Computed values

LDA run on BaCaSe2 (space group P63/mmc) finished: V/N = 29 Å3/atom
HSE06+D3(BJ) run on Nb3Te2 (space group I4/mmm), (001) plane strained biaxially by +1% finished: V/N = 21 Å3/atom
PBEsol run on Zr3Ag2AuAl3 (space group P-62m) finished: V/N = 18 Å3/atom
rMS-RPBEl run on B2PAs (space group P-4m2), -3.6% uniaxial strain along [100] finished: V/N = 12 Å3/atom
PET-OMAD-S (machine-learned potential) run on MgZnGe (space group F-43m) finished: V/N = 18 Å3/atom
PBEsol+D3(BJ) run on CuCN (copper cyanide) (space group P6mm) finished: V/N = 13 Å3/atom
HSE06 run on Sc2AlN3 (space group Immm), uniaxial strain ε = -1% along [001] finished: V/N = 10 Å3/atom
r²SCAN run on CaZnAgGa (space group F-43m) finished: V/N = 19 Å3/atom